{"compound": "Ca₃UO₆", "space_group": "R3̄, no. 148", "method": "HSE", "theoretical min. direct gap [eV]": 4.24, "theoretical band-gap energy (incl. SOC) [eV]": 3.87, "volumetric mass density [g cm⁻³]": 4.96, "energy above the convex hull of competing phases [meV/atom]": -48}
{"compound": "Nb₃Te₂", "space_group": "I4/mmm, no. 139", "method": "vdW-DF-cx", "net spin moment [μB per atom]": 0.00}